Computed values

* Ba3Fe2Ta6O21 (C2/c): r²SCAN+U density 7.47 g/cm³, energy above competing phases 17 meV/atom
* Sr4PtBO3N (P4/nmm): r²SCAN+rVV10 density 6.32 g/cm³, energy above competing phases 34 meV/atom, cohesive energy 5.60 eV/atom, states at Fermi level 0.04 per eV per atom
* YBiSc2S6 (R3): r2SCAN density 4.10 g/cm³, energy above competing phases 46 meV/atom, cohesive energy 4.99 eV/atom
* Mo35C4 (I4/mmm): r2SCAN density 9.90 g/cm³, energy above competing phases 75 meV/atom, cohesive energy 5.78 eV/atom, states at Fermi level 0.61 per eV per atom
* Al4Si13C15PN3 (P3): r2SCAN density 3.23 g/cm³, energy above competing phases 52 meV/atom, cohesive energy 6.23 eV/atom
* HoScB4 (P6/mmm): r2SCAN density 6.41 g/cm³, energy above competing phases 11 meV/atom, states at Fermi level 0.29 per eV per atom
* Mg4Ir6AuAs6 (Im-3m): r2SCAN density 11.20 g/cm³, cohesive energy 4.52 eV/atom, states at Fermi level 0.389 per eV per atom
* Ag2HfS3 (P31m): r²SCAN+rVV10 density 6.45 g/cm³, energy above competing phases 20 meV/atom, cohesive energy 4.65 eV/atom
* In2ThI6 (P21/c): r²SCAN+rVV10 density 5.29 g/cm³, energy above competing phases -3 meV/atom, cohesive energy 3.25 eV/atom
* YMnGe (P-62m): r2SCAN density 5.99 g/cm³, energy above competing phases 31 meV/atom, cohesive energy 4.43 eV/atom, states at Fermi level 0.56 per eV per atom
* CrZr2VN4 (Cm): r2SCAN density 6.66 g/cm³, energy above competing phases 74 meV/atom, cohesive energy 6.29 eV/atom, states at Fermi level 0.14 per eV per atom
* platinum monosilicide (PtSi) (P212121): r2SCAN density 12.24 g/cm³, energy above competing phases -33 meV/atom, cohesive energy 5.87 eV/atom, states at Fermi level 0.23 per eV per atom [experimental value: PtSi (orthorhombic, Pnma): density 12.4 g/cm³ (298 K)]
* CdBe4Te5 (Pmn21): r2SCAN density 5.27 g/cm³, energy above competing phases 40 meV/atom, cohesive energy 3.21 eV/atom
* Tl2TiO3 (P21/m): r2SCAN density 6.97 g/cm³, energy above competing phases -45 meV/atom, cohesive energy 4.96 eV/atom
* Hf9C8O2 (R-3m): r²SCAN+rVV10 density 12.39 g/cm³, energy above competing phases 55 meV/atom, cohesive energy 8.21 eV/atom, states at Fermi level 0.08 per eV per atom
* Mg2InAlO5 (R3m): r2SCAN density 4.41 g/cm³, cohesive energy 5.35 eV/atom
* ZnGeWO6 (P312): r2SCAN density 7.72 g/cm³, cohesive energy 5.29 eV/atom
* Y2HfN3 (P63/mmc): r2SCAN density 8.19 g/cm³, energy above competing phases 99 meV/atom, cohesive energy 6.71 eV/atom, states at Fermi level 0.22 per eV per atom
* RbNbTe2 (P63/mmc): r²SCAN+rVV10 density 6.17 g/cm³, energy above competing phases 83 meV/atom, cohesive energy 3.91 eV/atom
* pyrochlore LHO (Fd-3m): r2SCAN density 7.93 g/cm³, energy above competing phases -70 meV/atom, cohesive energy 7.53 eV/atom [experimental value: density 7.84 g/cm³ (pyrochlore)]
* double perovskite La2MgSnO6: r2SCAN density 6.59 g/cm³, energy above competing phases 21 meV/atom, cohesive energy 6.04 eV/atom
* In4SbP3 (I-42m): r²SCAN+rVV10 density 5.07 g/cm³, energy above competing phases 29 meV/atom, cohesive energy 3.28 eV/atom
* Mg2SnI6 (R3m): r²SCAN+rVV10 density 4.69 g/cm³, energy above competing phases 12 meV/atom, cohesive energy 2.73 eV/atom
* PbP2O7 (P-1): r²SCAN+rVV10 density 4.69 g/cm³, energy above competing phases 36 meV/atom, cohesive energy 4.96 eV/atom
* Ru3Ga (P63/mmc): r2SCAN density 11.19 g/cm³, energy above competing phases 199 meV/atom, cohesive energy 5.40 eV/atom, states at Fermi level 0.79 per eV per atom
* Ba2NiO3 (Immm): r2SCAN density 6.40 g/cm³, energy above competing phases 40 meV/atom, cohesive energy 5.13 eV/atom
* L12 ScPt3, spin-unpolarized: r2SCAN density 16.63 g/cm³, cohesive energy 6.39 eV/atom, states at Fermi level 0.733 per eV per atom
* W5Ni2Rh3Ir6 (Pm): r2SCAN density 18.41 g/cm³, energy above competing phases 15 meV/atom, cohesive energy 7.05 eV/atom, states at Fermi level 0.61 per eV per atom
* Ta5Mo2C5 (I4/mmm): r2SCAN density 13.36 g/cm³, energy above competing phases -7 meV/atom, cohesive energy 8.02 eV/atom, states at Fermi level 0.51 per eV per atom
* KTh2(PO4)3 (C2/c): r2SCAN density 5.40 g/cm³, energy above competing phases -47 meV/atom, cohesive energy 6.31 eV/atom [experimental value: KTh2(PO4)3 (monoclinic, Cc): density 5.451 g/cm³ (X-ray diffraction)]
* YZr2O5Cl (P21/c): r²SCAN+rVV10 density 5.30 g/cm³, energy above competing phases 17 meV/atom, cohesive energy 7.23 eV/atom
* NbMoO4 (P2/c): r2SCAN density 6.02 g/cm³, cohesive energy 6.35 eV/atom